Calculated properties

crystal & symmetry & case & functional & remark & result & measured \\
\hline
orthorhombic GaInPAs & Pmm2, No. 25 & - & DFT-HSE06 & - & calculated direct gap E$_g$,dir 1.130 eV & - \\
cubic BiPd$_4$In$_4$Sb$_3$ & P-43m, No. 215 & - & MACE-MPA-0 (machine-learned potential) & - & incompressibility 66 GPa & - \\
rhombohedral SnRb$_4$P$_2$ & R-3m, No. 166 & - & DFT-r2SCAN & without LO-TO splitting & highest-frequency Γ mode without LO–TO splitting 303 1/cm & - \\
rhombohedral Sn$_2$Se$_3$ & R-3m, No. 166 & - & r2SCAN+rVV10 & - & formation energy from the elements -0.43 eV atom⁻¹ & - \\
4H-SiC & P6$_3$mc, No. 186 & - & DFT-PBEsol & - & lowest optical phonon frequency at Γ (imaginary shown as negative) 188.2 1/cm; mean κ$_{lat}$ (T = 300 K) 414.3 W m-1 K-1; κ$_{ph}$(300 K) perpendicular to the c axis 443.9 W m-1 K-1; phonon thermal conductivity along the c-axis at room temperature 355.1 W m-1 K-1; mean phonon thermal conductivity κ$_{ph}$ at room temperature, excluding phonon-isotope scattering 467.0 W m-1 K-1 & thermal conductivity 4.9 W/(cm K), or 490 W/(m K) (4H, 298 K, high purity), thermal conductivity 471 W/(m K) (4H, single crystal, in the basal plane, 300 K, semi-insulating), thermal conductivity 324 W/(m K) (4H, single crystal, along c, 300 K, semi-insulating) \\
cubic InAuSc & F-43m, No. 216 & - & DFT-HSE06 & - & density of states within about 0.2 eV of the Fermi energy 0.806 states/eV per atom; mean Fermi velocity ⟨v$_F$⟩ 3.954 10⁵ m/s & - \\
rhombohedral ordered TaSi$_{1.5}$Ge$_{2.5}$ & R3m, No. 160 & - & DFT-r2SCAN & - & formation energy from the elements 0.48 eV atom⁻¹ & - \\
trigonal MoW$_3$S$_3$Se$_5$ & P3m1, No. 156 & -1% biaxial strain in the (0001) plane & r2SCAN+D3(BJ) & - & a 3.214 angstrom; unit-cell parameter c 25.74 angstrom; calculated density 8.207 g/cm3; mean nearest-neighbour (NN) spacing 2.460 angstrom; shortest bond length from Se to its first coordination sphere 2.507 angstrom; longest center-to-vertex distance in the Se coordination polyhedron 2.519 angstrom & - \\
orthorhombic Sr$_4$SeTe$_2$S & Cmmm, No. 65 & - & DFT-PBEsol & - & formation energy from the elements -1.86 eV atom⁻¹ & - \\
orthorhombic InSc$_2$F$_7$ & Cmmm, No. 65 & - & DFT-r2SCAN & - & calculated electronic band gap 3.75 eV & - \\
Mo$_{2}$Ru$_{4}$AgAl & R-3m, #166 & -2.4% uniaxial strain along [0001] & PET-OMat-S (machine-learned potential) & - & mean atomic volume 14.5 A^3/atom & - \\
monoclinic Al$_3$CuLa$_2$ & Cm, No. 8 & - & DFT-PBEsol & - & mean atomic volume 21.9 A^3/atom & - \\
tetragonal GaCu$_3$ & I4/mmm, No. 139 & - & HSE12 & - & mean atomic volume 12.6 A^3/atom & - \\
K2NaN9 & C2/m & - & PET-OMat-S (machine-learned potential) & - & formation energy from the elements -0.23 eV atom⁻¹ & - \\
monoclinic SnCdLi$_2$S$_3$Se & Cm, No. 8 & - & DFT-HSE06 & - & calculated direct gap E$_g$,dir 2.688 eV & - \\
SiBr4 & I-42m & at 1 GPa & PET-OMAD-S+D3(BJ) (machine-learned potential) & - & lowest optical phonon frequency at Γ (imaginary shown as negative) 57.97 1/cm & - \\
monoclinic GaClBrI & P2$_1$/m, No. 11 & - & SCAN & doubtful: it includes the strain energy of another functional's geometry & formation energy from the elements -0.91 eV atom⁻¹ & - \\
monoclinic Sn$_5$GeSi$_3$C & Cm, No. 8 & - & PET-MAD-S 1.6 (machine-learned potential) & - & incompressibility 65 GPa & - \\
La2Mn2O3Te2 & I4/mmm & on the lattice of La2Mn2O3Se2 & DFT-PBEsol & - & lowest optical phonon frequency at Γ (imaginary shown as negative) 80.66 1/cm & - \\
hexagonal ordered Si$_{0.5}$Ge$_{0.5}$ & P6$_3$mc, No. 186 & - & PET-OMat-S (machine-learned potential) & - & mean atomic volume 22.0 A^3/atom & - \\
Al4SeS5 & Cm & - & HSE06+D3(BJ) & - & calculated electronic band gap 2.01 eV & - \\
PdNb2S6 & C2/m & - & r2SCAN+rVV10 & - & lowest optical phonon frequency at Γ (imaginary shown as negative) 83.19 1/cm & - \\
Os3As2 & P-3m1 & +3% shear strain between [0001] and [11-20] & HISS & - & density of states within about 0.2 eV of the Fermi energy 0.389 states/eV per atom; strain energy per atom 5.082 meV atom⁻¹; τ 4.029 GPa & - \\
tetragonal Al$_2$NiMo & P4/mmm, No. 123 & - & DFT-HSE06 & - & formation energy from the elements -0.41 eV atom⁻¹ & - \\
Sr3CaN2F2 & R-3m & - & DFT-PBEsol & doubtful: the cell and its end members may not have kept one structure & energy of mixing ΔE$_{mix}$ (reference states: Sr$_2$NF and Ca$_2$NF, both in space group Fd-3m) 14.77 meV atom⁻¹ & - \\
monoclinic InCdCuS$_3$ & Cm, No. 8 & - & DFT-PBEsol & - & formation energy from the elements -0.53 eV atom⁻¹ & - \\
tetragonal Ag$_5$Hf & P4/mmm, No. 123 & - & RPA@r2SCAN & - & formation energy from the elements 0.06 eV atom⁻¹ & - \\
tetragonal B$_2$NP & P-4m2, No. 115 & - & PET-OMat-S (machine-learned potential) & - & formation energy from the elements -0.32 eV atom⁻¹ & - \\
rhombohedral Zn$_3$Mg$_2$S$_2$Se$_3$ & R3m, No. 160 & - & DFT-r2SCAN & - & mean atomic volume 22.7 A^3/atom & - \\
tetragonal SnInPd$_2$ & P4/mmm, No. 123 & on the lattice of Pd2InAl & N12 & - & density of states within about 0.2 eV of the Fermi energy 0.291 states/eV per atom; free-carrier plasma energy averaged over all directions 6.880 eV; in-plane Drude plasma frequency 6.992 eV; ⟨ρλ⟩ (orientational average) 10.42 10⁻¹⁶ Ω m²; in-plane ρ$_0$ × λ (⊥ c) 9.938 10⁻¹⁶ Ω m²; product of resistivity and electron mean free path along the c direction 11.53 10⁻¹⁶ Ω m² & - \\
monoclinic AlYI$_4$ & C2/m, No. 12 & - & rVV10 & - & formation energy from the elements -1.30 eV atom⁻¹ & - \\
orthorhombic ordered Ca$_{0.75}$Sr$_{0.25}$O & Cmmm, No. 65 & - & rSCAN & doubtful: it includes the strain energy of another functional's geometry & formation energy from the elements -3.17 eV atom⁻¹ & - \\